Computed values

r2SCAN+rVV10 shifted to the HSE06 gap predicts that arsenic oxytrifluoride (P1, #1) has a RI (long-wavelength limit) of 1.54, an electronic dielectric constant of 2.37, a refractive index at 589 nm of 1.55, a double refraction at long wavelengths of 0.062, an optical anisotropy Δn (589 nm) of 0.066 and an Abbe number of 65.

r2SCAN shifted to the HSE06 gap gives Ca2AgUS5 (Cmc21, #36) a RI (long-wavelength limit) of 2.49, an electronic dielectric constant of 6.18, a refractive index at 589 nm of 2.78, a double refraction at long wavelengths of 0.227, an optical anisotropy Δn (589 nm) of 0.426 and a photon energy at which the direct absorption coefficient reaches 1 μm⁻¹ of 2.02 eV.

r2SCAN+rVV10 shifted to the HSE06 gap gives AgC4N3 (Ima2) a RI (long-wavelength limit) of 1.88, an electronic dielectric constant of 3.53, a refractive index at 589 nm of 1.93, a double refraction at long wavelengths of 0.359, an optical anisotropy Δn (589 nm) of 0.396 and an Abbe number of 23.

r2SCAN shifted to the HSE06 gap predicts that Ba4VN4 (P-1, #2) has a RI (long-wavelength limit) of 3.53, an electronic dielectric constant of 12.4, a refractive index at 589 nm of 2.80, a double refraction at long wavelengths of 1.254, an optical anisotropy Δn (589 nm) of 0.192 and a photon energy at which the direct absorption coefficient reaches 1 μm⁻¹ of 0.46 eV.

r2SCAN shifted to the HSE06 gap predicts that Cs2Zn3NpF12 (R-3m, #166) has a RI (long-wavelength limit) of 1.48, an electronic dielectric constant of 2.18, a refractive index at 589 nm of 1.48, a double refraction at long wavelengths of 0.015, an optical anisotropy Δn (589 nm) of 0.016 and an Abbe number of 83.

r2SCAN shifted to the HSE06 gap gives strontium hexaaluminate (P63mc, #186) a RI (long-wavelength limit) of 1.71, an electronic dielectric constant of 2.93, a refractive index at 589 nm of 1.73, a double refraction at long wavelengths of 0.007, an optical anisotropy Δn (589 nm) of 0.007 and an Abbe number of 81. Experiment gives SrAl12O19 (P63/mmc) a refractive index of 1.694 (at 589 nm, along c).

r2SCAN+rVV10 shifted to the HSE06 gap predicts that C14H12InN5O8 (Aea2) has a RI (long-wavelength limit) of 1.69, an electronic dielectric constant of 2.85, a refractive index at 589 nm of 1.72, a double refraction at long wavelengths of 0.036, an optical anisotropy Δn (589 nm) of 0.037 and an Abbe number of 30.

r2SCAN+rVV10 shifted to the HSE06 gap gives Ba4RhNBr2 (P2/m, #10) a RI (long-wavelength limit) of 2.79, an electronic dielectric constant of 7.78, a refractive index at 589 nm of 3.11, a double refraction at long wavelengths of 0.193, an optical anisotropy Δn (589 nm) of 0.621 and a photon energy at which the direct absorption coefficient reaches 1 μm⁻¹ of 1.31 eV.

r2SCAN+rVV10 shifted to the HSE06 gap predicts that CsCl-type thallium iodide (Pm-3m, #221) has a RI (long-wavelength limit) of 2.57, an electronic dielectric constant of 6.59, a refractive index at 589 nm of 2.80, a photon energy at which the direct absorption coefficient reaches 1 μm⁻¹ of 2.64 eV, a computed onset–gap separation (E_onset − E_gap) of 0.43 eV and a photon energy at which the direct absorption coefficient reaches 10 μm⁻¹ of 3.17 eV. Experiment gives TlI (Pm-3m) a refractive index of 2.78 (cubic, at 589 nm). Experiment gives TlI (Cmcm) an electronic permittivity of 7.7 (square of refractive index, labelled sodium D line).

r2SCAN shifted to the HSE06 gap predicts that Cs2AgF8 (C2/m, #12) has a RI (long-wavelength limit) of 2.04, an electronic dielectric constant of 4.18, a refractive index at 589 nm of 1.70, a double refraction at long wavelengths of 0.294, an optical anisotropy Δn (589 nm) of 1.474 and a photon energy at which the direct absorption coefficient reaches 1 μm⁻¹ of 1.66 eV.

r2SCAN+U+rVV10 shifted to the HSE06 gap gives vanadium(III) oxychloride (Pmmn, #59) a RI (long-wavelength limit) of 1.98, an electronic dielectric constant of 3.93, a refractive index at 589 nm of 2.04, a double refraction at long wavelengths of 0.081, an optical anisotropy Δn (589 nm) of 0.092 and an Abbe number of 23.

r2SCAN+rVV10 shifted to the HSE06 gap gives C17H12BrClN2O (P-1, #2) a RI (long-wavelength limit) of 1.85, an electronic dielectric constant of 3.41, a refractive index at 589 nm of 1.91, a double refraction at long wavelengths of 0.372, an optical anisotropy Δn (589 nm) of 0.436 and an Abbe number of 17.

r2SCAN+U shifted to the HSE06 gap gives TlPbCeCl6 (P-31c, #163) a RI (long-wavelength limit) of 1.70, an electronic dielectric constant of 2.89, a refractive index at 589 nm of 1.72, a double refraction at long wavelengths of 0.038, an optical anisotropy Δn (589 nm) of 0.040 and an Abbe number of 45.

r2SCAN shifted to the HSE06 gap gives Na3MgIr2O6 (C2/m, #12) a RI (long-wavelength limit) of 2.45, an electronic dielectric constant of 5.98, a double refraction at long wavelengths of 0.901, an optical anisotropy Δn (589 nm) of 0.820, a photon energy at which the direct absorption coefficient reaches 1 μm⁻¹ of 1.58 eV and a computed onset–gap separation (E_onset − E_gap) of 0.00 eV.

r2SCAN+rVV10 shifted to the HSE06 gap predicts that Na2LiLaBr6 (R3, #146) has a RI (long-wavelength limit) of 1.75, an electronic dielectric constant of 3.07, a refractive index at 589 nm of 1.78, a double refraction at long wavelengths of 0.002, an optical anisotropy Δn (589 nm) of 0.002 and an Abbe number of 35.

r2SCAN+rVV10 shifted to the HSE06 gap gives C4H12Cl4Se2Te (P21/c, #14) a RI (long-wavelength limit) of 2.18, an electronic dielectric constant of 4.75, a refractive index at 589 nm of 2.60, a double refraction at long wavelengths of 0.312, an optical anisotropy Δn (589 nm) of 0.794 and a photon energy at which the direct absorption coefficient reaches 1 μm⁻¹ of 2.36 eV.

r2SCAN+rVV10 shifted to the HSE06 gap predicts that NaAgPuCl5 (C2/c) has a RI (long-wavelength limit) of 1.71, an electronic dielectric constant of 2.94, a refractive index at 589 nm of 1.74, a double refraction at long wavelengths of 0.042, an optical anisotropy Δn (589 nm) of 0.047 and an Abbe number of 39.

r2SCAN+rVV10 shifted to the HSE06 gap gives C18H12CuKN2O2 (P-1, #2) a RI (long-wavelength limit) of 1.98, an electronic dielectric constant of 3.92, a refractive index at 589 nm of 2.25, a double refraction at long wavelengths of 0.394, an optical anisotropy Δn (589 nm) of 0.824 and a photon energy at which the direct absorption coefficient reaches 1 μm⁻¹ of 2.33 eV.

r2SCAN+rVV10 shifted to the HSE06 gap predicts that Tl2Se5 (C2/m, #12) has a RI (long-wavelength limit) of 3.88, an electronic dielectric constant of 15.1, a refractive index at 589 nm of 4.34, a double refraction at long wavelengths of 0.689, an optical anisotropy Δn (589 nm) of 1.399 and a photon energy at which the direct absorption coefficient reaches 1 μm⁻¹ of 0.87 eV.

r2SCAN+rVV10 shifted to the HSE06 gap gives LaAuTe2 (Pbcm, #57) a RI (long-wavelength limit) of 3.53, an electronic dielectric constant of 12.5, a refractive index at 589 nm of 4.48, a double refraction at long wavelengths of 0.310, an optical anisotropy Δn (589 nm) of 0.558 and a photon energy at which the direct absorption coefficient reaches 1 μm⁻¹ of 1.38 eV.

r2SCAN+rVV10 shifted to the HSE06 gap gives C12H10Cl2N2S2 (Cc) a RI (long-wavelength limit) of 1.96, an electronic dielectric constant of 3.83, a refractive index at 589 nm of 2.06, a double refraction at long wavelengths of 0.350, an optical anisotropy Δn (589 nm) of 0.421 and an Abbe number of 10.

r2SCAN+rVV10 shifted to the HSE06 gap gives Ag5AsSe4Cl2 (Amm2) a RI (long-wavelength limit) of 2.73, an electronic dielectric constant of 7.47, a refractive index at 589 nm of 3.54, a double refraction at long wavelengths of 0.059, an optical anisotropy Δn (589 nm) of 0.534 and a photon energy at which the direct absorption coefficient reaches 1 μm⁻¹ of 1.72 eV.

r2SCAN shifted to the HSE06 gap gives Na2BiPaO6 (R3, #146) a RI (long-wavelength limit) of 2.05, an electronic dielectric constant of 4.21, a refractive index at 589 nm of 2.13, a double refraction at long wavelengths of 0.003, an optical anisotropy Δn (589 nm) of 0.004 and an Abbe number of 16.

r2SCAN+rVV10 shifted to the HSE06 gap gives Cs2KAlSb2 (Ibam, #72) a RI (long-wavelength limit) of 2.62, an electronic dielectric constant of 6.86, a refractive index at 589 nm of 3.31, a double refraction at long wavelengths of 0.143, an optical anisotropy Δn (589 nm) of 0.168 and a photon energy at which the direct absorption coefficient reaches 1 μm⁻¹ of 1.96 eV.